Within DFT (r2SCAN), TiTaB3 [#63] is found to have a mass density of 9.02 g/cm^3, an energy above the lowest-energy combination of other phases of 16 meV per atom, a cohesive energy per atom of 7.25 eV atom⁻¹ and a DOS(E_F) of 0.15 per eV per atom.
the In0.375Ga0.625As–In0.5625Al0.4375P heterointerface on a (001) In0.25Ga0.75As substrate was studied in HSE06 with spin–orbit coupling, where its conduction-band edge of In0.5625Al0.4375P above that of In0.375Ga0.625As equals 0.598 eV, its valence-band edge of In0.375Ga0.625As above that of In0.5625Al0.4375P equals 0.712 eV, its calculated bandgap of In0.375Ga0.625As equals 0.770 eV and its calculated bandgap of In0.5625Al0.4375P equals 2.08 eV.
Within r2SCAN+rVV10, I4/mmm MoSi2(001) on F-43m BP(100) is found to have a shortest distance across the interface of 1.97 angstrom.
Within DFT (r2SCAN), W2Ni3P [#194] is found to have a volume per atom of 11.8 Å^3/atom.
Fm-3m VH2(111) on Fm-3m SrO(100) was studied in r2SCAN+rVV10 with HSE06 band edges (remark: this method failed a lab check: a barrier's change between two metals on one substrate), where its Φ_Bn equals 1.62 eV and its Φ_Bp equals 3.15 eV.
Within r2SCAN+rVV10, R-3m PtCoO2(0001) on Pm-3m Ti3AlC(111), fit 4 is found to have a W_sep of 7.42 J m⁻², a shortest distance across the interface of 2.32 angstrom and a Φ(PtCoO2) − Φ(Ti3AlC) of 0.746 eV.
Within r2SCAN+rVV10, orthorhombic GeAsSe(001) covered by orthorhombic CsCuO(100) is found to have a W_sep of 0.450 J m⁻², a shortest distance across the interface of 3.12 angstrom and a dipole potential step across the interface of -1.32 eV.
ZrSiO4(101) covered by W(110) was studied in r2SCAN+rVV10 with HSE06 band edges, where its Φ_Bn equals 2.22 eV.
Within r2SCAN+rVV10, the ML MoS2/Mg(0001) interface is found to have an unrelaxed work of separation W_sep of 0.646 J m⁻², a sheet-to-surface distance of 2.65 angstrom, a contact work function of 3.95 eV and a shift of the vacuum level caused by the 2D overlayer of 0.702 eV.
BeZn2P2 [P42/nmc] (light: sun, lifetime: 1, gap: HSE06, bands: semilocal) was studied in a photovoltaic cell's simulation (drift-diffusion, with HSE06's gap and AMSET on r2SCAN's bands), where its power conversion efficiency (PCE) under sunlight equals 8.6 %, its PV cell open circuit voltage under solar irradiation equals 0.76 V, its short-circuit responsivity under the solar spectrum equals 151 mA/W and its fill factor (FF) under sunlight equals 75 %.
P4/nmm WO3(001) on Ia-3 Ho2O3(100) was studied in r2SCAN+rVV10 with HSE06 band edges (remark: 4f levels left out), where its valence-band edge of WO3 above that of Ho2O3 equals -0.748 eV and its conduction-band edge of WO3 above that of Ho2O3 equals -4.62 eV.
Pnma PtSi(100) on P63mc AlN(0001)B, fit 3 was studied in r2SCAN+rVV10, where its shortest distance across the interface equals 1.76 angstrom and its dipole potential step across the interface equals 1.95 eV.